DFT results

Compound	Case	Functional	Remark	Result
monoclinic HfO2(010) between TiN(001) electrodes	interstitial H (4.2 Å into the monoclinic HfO2(010) from the electrode's outer plane; nearest its centre are H at 0.0 Å, Hf at 2.0 Å and Hf at 2.0 Å) in a stack	PBEsol on r²SCAN geometries	atoms' shifts narrowly missed their lab check; one small model of the interface; the stack has a lower, rebuilt form; includes a wider rearrangement of the stack; atoms move off their sites	initial-state Hf 4f binding-energy shift caused by the defect (one atom 3.6 Å from the defect's centre, the lower in value of 2 sorts there) -0.47 eV; initial-state Hf 4f binding-energy shift caused by the defect (mean over 2 atoms 3.6 Å from the defect's centre, the higher in value of 2 sorts there) 0.07 eV; initial-state O 1s binding-energy shift caused by the defect (one atom 3.8 Å from the defect's centre) -0.33 eV
W(001)/Hf0.5Zr0.5O2 (orthorhombic)/W(001) + 6.0 O/nm²	Si on Zr's site (3.5 Å into the orthorhombic Hf0.5Zr0.5O2 from the electrode's outer plane that the polarization points towards; nearest its centre are Si at 0.0 Å, O at 1.6 Å and O at 1.6 Å) in a stack	PBEsol on r²SCAN geometries	atoms' shifts narrowly missed their lab check; one small model of the interface; the stack has a lower, rebuilt form; atoms move off their sites	initial-state Hf 4f binding-energy shift caused by the defect (one atom 3.1 Å from the defect's centre, the higher in value of 2 sorts there) 0.31 eV; initial-state O 1s binding-energy shift caused by the defect (one atom 3.1 Å from the defect's centre) -0.09 eV; initial-state O 1s binding-energy shift caused by the defect (one atom 3.3 Å from the defect's centre) -0.09 eV; initial-state Hf 4f binding-energy shift caused by the defect (one atom 3.5 Å from the defect's centre) 0.13 eV; initial-state O 1s binding-energy shift caused by the defect (mean over 2 atoms 3.5 Å from the defect's centre) 0.12 eV; initial-state O 1s binding-energy shift caused by the defect (one atom 3.6 Å from the defect's centre) -0.47 eV
a-HfO2/a-SiO2 stack	O vacancy with added 2 F (charge 0; 0.5 Å into the amorphous HfO2 from the interface; nearest its centre are Hf at 1.3 Å, O at 1.4 Å and F at 1.8 Å) in a stack	PBEsol on HSE06 geometries	atoms' shifts narrowly missed their lab check; one small model of the interface; includes a wider rearrangement of the stack	initial-state Hf 4f binding-energy shift caused by the defect (one atom 1.3 Å from the defect's centre) 0.15 eV; initial-state O 1s binding-energy shift caused by the defect (one atom 1.4 Å from the defect's centre) -0.21 eV; initial-state O 1s binding-energy shift caused by the defect (one atom 1.9 Å from the defect's centre) 0.16 eV; initial-state Si 2p binding-energy shift caused by the defect (one atom 2.5 Å from the defect's centre) 0.96 eV; initial-state O 1s binding-energy shift caused by the defect (one atom 2.7 Å from the defect's centre) 0.49 eV; initial-state O 1s binding-energy shift caused by the defect (one atom 2.8 Å from the defect's centre, the lower in value of 2 sorts there) 0.01 eV
amorphous HfO2 on single-layer WS2	O vacancy (charge 0; 3.2 Å into the amorphous HfO2 from the interface; nearest its centre are Hf at 1.9 Å, Hf at 1.9 Å and Hf at 2.4 Å) in a stack	PBEsol on HSE06+D3(BJ) geometries	atoms' shifts narrowly missed their lab check; one small model of the interface	initial-state Hf 4f binding-energy shift caused by the defect (one atom 1.9 Å from the defect's centre, the lower in value of 2 sorts there) 0.13 eV; initial-state Hf 4f binding-energy shift caused by the defect (one atom 1.9 Å from the defect's centre, the higher in value of 2 sorts there) 0.20 eV; initial-state Hf 4f binding-energy shift caused by the defect (one atom 2.4 Å from the defect's centre) -0.18 eV; initial-state O 1s binding-energy shift caused by the defect (one atom 2.5 Å from the defect's centre, the lower in value of 2 sorts there) 0.15 eV; initial-state O 1s binding-energy shift caused by the defect (one atom 2.5 Å from the defect's centre, the higher in value of 2 sorts there) 0.24 eV; initial-state O 1s binding-energy shift caused by the defect (one atom 2.6 Å from the defect's centre) 0.18 eV
amorphous HfO2 on single-layer WSe2	Se vacancy with added 2 F (charge -2; 1.2 Å into the monolayer WSe2 from the interface; nearest its centre are F at 1.1 Å, F at 1.4 Å and W at 2.7 Å) in a stack	PBEsol on HSE06+D3(BJ) geometries	atoms' shifts narrowly missed their lab check; one small model of the interface	initial-state Hf 4f binding-energy shift caused by the defect (one atom 5.3 Å from the defect's centre) -0.33 eV